Simulation summary

the reaction Ni(CH2CHCH2)(Cp)* → Ni(Cp)* + CH2CHCH2* on Ni/Si-terminated NiSi(111) precovered with 2.6 N(CH3)2 per nm² (lateral cell area: 1.16 nm²) was studied in rev-vdW-DF2 (remark: the barrier may be too high, as the path starts above the reactants' lowest state; the layer rearranges into a higher form than its reference, and a lower one may exist), where its Ni-C distance in the transition state (breaking bond) equals 3.07 Å, its magnitude of the transition state's imaginary frequency (rigid slab) equals 45 cm-1, its net Bader charge on the adsorbate in the transition state equals -0.86 e and its zero-point correction to the forward barrier equals -0.04 eV. the reaction Ni(tmeda)* → Ni* + tmeda* on Si-terminated NiSi2(111) precovered with 15.6 Ni per nm² (1.15 nm² cell, tmeda: tetramethylethylenediamine) was studied in rev-vdW-DF2 (remark: the barrier may be too high, as the path starts above the reactants' lowest state; the saddle has no imaginary mode on a rigid slab; the program warned about an electronic state), where its Ni-C distance in the transition state (breaking bond) equals 2.30 Å, its net Bader charge on the adsorbate in the transition state equals -0.02 e and its zero-point correction to the forward barrier equals -0.02 eV.